Simulation summary

Calculations on the Ti–Ti solute pair (both atoms on Cu lattice sites) in cubic Cu (space group Fm-3m, cubic) (108-site supercell) with DFT-r2SCAN (remark: not checked against measurements; the interaction reaches far, so further shells and periodic images may matter; only an order of magnitude, with no vibrational entropy) yield an equilibrium log₁₀[c<sub>pair</sub>/(c<sub>1</sub> c<sub>2</sub>)] in dilute solution at 100 °C (c<sub>1</sub> and c<sub>2</sub> for unpaired atoms, all concentrations per host atom) of 2.6 and an equilibrium log₁₀[c<sub>pair</sub>/(c<sub>1</sub> c<sub>2</sub>)] in dilute solution at 400 °C (c<sub>1</sub> and c<sub>2</sub> for unpaired atoms, all concentrations per host atom) of 2.0.

Calculations on the Mo_Al-N_i pair in cubic Al (space group Fm-3m, cubic) (108-site supercell) with PBEsol on rescaled r2SCAN geometries (remark: not checked against measurements; takes r2SCAN's k-mesh correction, which is too large for this functional; the interaction reaches far, so further shells and periodic images may matter; may not be converged with the k-mesh; only an order of magnitude, with no vibrational entropy) yield an equilibrium log₁₀[c<sub>pair</sub>/(c<sub>1</sub> c<sub>2</sub>)] in dilute solution at 100 °C (c<sub>1</sub> and c<sub>2</sub> for unpaired atoms, all concentrations per host atom) of 3.1 and an equilibrium log₁₀[c<sub>pair</sub>/(c<sub>1</sub> c<sub>2</sub>)] in dilute solution at 400 °C (c<sub>1</sub> and c<sub>2</sub> for unpaired atoms, all concentrations per host atom) of 2.2.

With DFT-r2SCAN, we obtain for the Ti_Mo-N_i pair in cubic Mo (space group Im-3m, cubic) (108-site supercell) (remark: not checked against measurements; the interaction reaches far, so further shells and periodic images may matter; only an order of magnitude, with no vibrational entropy) an equilibrium log₁₀[c<sub>pair</sub>/(c<sub>1</sub> c<sub>2</sub>)] in dilute solution at 100 °C (c<sub>1</sub> and c<sub>2</sub> for unpaired atoms, all concentrations per host atom) of 8.5 and an equilibrium log₁₀[c<sub>pair</sub>/(c<sub>1</sub> c<sub>2</sub>)] in dilute solution at 400 °C (c<sub>1</sub> and c<sub>2</sub> for unpaired atoms, all concentrations per host atom) of 4.9.

With RPBE on rescaled r2SCAN geometries, we obtain for the Ti_Al-C_i pair in tetragonal CuAl<sub>2</sub> (space group I4/mcm, tetragonal) (θ phase structure, 96-site supercell) (remark: not checked against measurements; the interaction reaches far, so further shells and periodic images may matter; may not be converged with the k-mesh; only an order of magnitude, with no vibrational entropy) an equilibrium log₁₀[c<sub>pair</sub>/(c<sub>1</sub> c<sub>2</sub>)] in dilute solution at 100 °C (c<sub>1</sub> and c<sub>2</sub> for unpaired atoms, all concentrations per host atom) of 3.0 and an equilibrium log₁₀[c<sub>pair</sub>/(c<sub>1</sub> c<sub>2</sub>)] in dilute solution at 400 °C (c<sub>1</sub> and c<sub>2</sub> for unpaired atoms, all concentrations per host atom) of 2.3.

Calculations on the Ti_Ir-C_i pair in cubic Ir (space group Fm-3m, cubic) (108-site supercell) with RPBE on rescaled r2SCAN geometries (remark: not checked against measurements; the interaction reaches far, so further shells and periodic images may matter; only an order of magnitude, with no vibrational entropy) yield an equilibrium log₁₀[c<sub>pair</sub>/(c<sub>1</sub> c<sub>2</sub>)] in dilute solution at 100 °C (c<sub>1</sub> and c<sub>2</sub> for unpaired atoms, all concentrations per host atom) of 4.5 and an equilibrium log₁₀[c<sub>pair</sub>/(c<sub>1</sub> c<sub>2</sub>)] in dilute solution at 400 °C (c<sub>1</sub> and c<sub>2</sub> for unpaired atoms, all concentrations per host atom) of 3.0.

Calculations on the Ti-C pair (Ti on Ru's site and interstitial C) in Ru (space group P63/mmc) (96-site supercell) with PBEsol on rescaled r2SCAN geometries (remark: not checked against measurements; only an order of magnitude, with no vibrational entropy) yield an equilibrium log₁₀[c<sub>pair</sub>/(c<sub>1</sub> c<sub>2</sub>)] in dilute solution at 100 °C (c<sub>1</sub> and c<sub>2</sub> for unpaired atoms, all concentrations per host atom) of 7.4 and an equilibrium log₁₀[c<sub>pair</sub>/(c<sub>1</sub> c<sub>2</sub>)] in dilute solution at 400 °C (c<sub>1</sub> and c<sub>2</sub> for unpaired atoms, all concentrations per host atom) of 4.4.